- hexagonal Bi$_{2}$SnCa$_{2}$ in P6$_{3}$/mmc: r2SCAN+rVV10 imaginary part of the interband dielectric function at 0.5 eV 27, imaginary part of the interband dielectric function at 0.75 eV 28, imaginary part of the interband dielectric function at 1 eV 31, imaginary part of the interband dielectric function at 1.25 eV 24, imaginary part of the interband dielectric function at 1.5 eV 25, imaginary part of the interband dielectric function at 2 eV 15
- orthorhombic SnBa$_{3}$P$_{3}$ in Pnma: r2SCAN+rVV10 density of states at the Fermi level with spin-orbit coupling 0.07 per eV per atom
- PdC8O2N2H10I2 in P-1: r2SCAN+rVV10 C 2p orbital occupancy per atom 2.7, occupied C 2p band center relative to the valence band maximum -5.71 eV, O 2p orbital occupancy per atom 4.1, occupied O 2p band center relative to the valence band maximum -6.25 eV, I 5p orbital occupancy per atom 5.4, occupied I 5p band center relative to the valence band maximum -1.16 eV
- post-perovskite PtCaO$_{3}$: r²SCAN average QTAIM charge of Ca 1.59 e, average QTAIM charge of Pt 1.55 e, average QTAIM charge of O -1.05 e
- tetragonal AlAu$_{3}$Ba$_{2}$Ge$_{4}$ in P$\bar{4}$m2: r²SCAN absorption cross section per unit volume of a small sphere in water from 400 to 700 nm 16 μm²/μm³, absorption cross section per unit volume of a small sphere in water from 700 to 1350 nm 7.5 μm²/μm³
- Y8SnGe5 in I-4: r²SCAN density of states at the Fermi level with spin-orbit coupling 0.06 per eV per atom
- monoclinic Ra$_{5}$TeS$_{4}$ in C2/m: r2SCAN+rVV10 energy above the hull (EAH) 26 meV atom⁻¹, cohesive energy per atom 4.52 eV per atom, theoretical density 6.09 g cm⁻³, formation energy with SOC -2.203 eV per atom
- AuSn2Sb2 in Pbam: r2SCAN+rVV10 absorption cross section per unit volume of a small sphere in water from 400 to 700 nm 8.3 μm²/μm³, absorption cross section per unit volume of a small sphere in water from 700 to 1350 nm 2.5 μm²/μm³